Calculated properties

At the rev-vdW-DF2 level, an ordered monolayer of the thiol C10H5F17S (R-SH → RS* + ½ H2, R = 1H,1H,2H,2H-perfluorodecyl) on (0001) face of bare titanium (packing density 2.25 molecules/nm², 1 per supercell) (remark: this kind of calculation missed its lab check; r2SCAN+rVV10's magnetism here may be an artefact; without spin, though the layer may be magnetic) shows a film thickness from the topmost atom of the uncoated substrate to the topmost atom of the monolayer, ignoring hydrogen of 10.7 angstrom.
At the rev-vdW-DF2 level, an ordered monolayer of the alcohol C4H10O (R-OH → RO* + H*, R = butyl, H* on a surface anion) on bare tetragonal SrTiO3(001), SrO-ended (packing density 3.3 molecules/nm², 1 per supercell) (remark: this kind of calculation missed its lab check) shows a film thickness from the topmost atom of the uncoated substrate to the topmost atom of the monolayer, ignoring hydrogen of 3.5 angstrom.
According to rev-vdW-DF2, an ordered monolayer of the carboxylic acid C12H25NO2 (R-COOH → RCOO* + H*, R = 11-aminoundecyl, H* on a surface anion) on bare rutile TiO₂(110) (packing density 5.23 molecules/nm², 2 per supercell) (remark: this kind of calculation missed its lab check; sensitive to the slab's thickness; not every molecule is bonded to the surface; protons moved, so the layer isn't quite the equation's product) has a film thickness from the topmost atom of the uncoated substrate to the topmost atom of the monolayer, ignoring hydrogen of 15.6 angstrom.
According to rev-vdW-DF2, an ordered monolayer of the carboxylic acid C12H24O2 (R-COOH → RCOO* + H*, R = undecyl, H* on a surface anion) on adsorbate-free AlN(101̄0) (packing density 2.59 molecules/nm², 2 per supercell) (remark: this kind of calculation missed its lab check) has a film thickness from the topmost atom of the uncoated substrate to the topmost atom of the monolayer, ignoring hydrogen of 9.4 angstrom.